DFT results

Task: estimate the LDA result for a neutral Ti vacancy (site 1 of 2) in HfTi3Si8 (C222) (24-atom cell).
Answer: mean outward shift of the defect site's first shell of neighbours -0.043 Å and largest shift of a host atom 0.140 Å

Q: What does PBEsol give for a neutral oxygen-site vacancy (next to 1 Ti and 2 Zr) in ordered Zr<sub>0.5</sub>Ti<sub>0.5</sub>O<sub>2</sub> (Pmc2<sub>1</sub>) (24-atom cell)?
A: The mean outward shift of the defect site's first shell of neighbours is -0.037 Å and the largest shift of a host atom is 0.500 Å.